[HSE06] MgPb4Se4Te (I4mm): calculated band-gap energy = 0.88 eV